Calculated properties

We ran BEEF-vdW on the (001) InMnI3 surface (C2/m, No. 12) (10.6 Å film) (remark: not the ground state) and found that its EA is 4.3 eV.

When the point defect Si_Ge in beta-MoGe2 (I4/mmm, No. 139) (1 in 18) is calculated with r2SCAN, the ΔE_sub is -0.4 eV.

We ran PBEsol on RbLiCuAs (P21/m, No. 11) and found that its density ρ is 3.816 g/cm³, its mean nearest-neighbour distance is 2.668 Å, its cell length a is 6.273 Å, its b is 4.935 Å, its c-axis length is 6.508 Å and its β angle of the conventional unit cell is 94.17 °.

We ran AM05 on Zr4Ta2SiC4 (C2/m, No. 12) and found that its density of states within about 0.4 eV of the Fermi energy is 0.332 states/eV per atom.

We ran PBEsol+DMFT on MgNiSn2 (Cmmm, No. 65) and found that its maximum PM-phase persistent d-shell moment is 0.028 μB, its maximum equal-time d-shell moment is 0.906 μB and its quasiparticle mass renormalization is 1.067.

When Mn4CoCu3Zn8 (Fmmm, No. 69) is calculated with PBEsol, the calculated bandgap is 0.0 eV.

When the neutral point defect V_Al (site 2 of 2) in montebrasite (LiHAlPO5) (36-atom cell) is calculated with rev-vdW-DF2 (remark: doubtful: differences from other cells or methods may come from unequal k-meshes, smearings or other settings), the largest local spin magnetic moment μ_spin is 0.547 μB.

When Cd4LaZn (Pmma, No. 51) is calculated with PET-OMAD-S (machine-learned potential), the E_f is -0.2 eV atom⁻¹.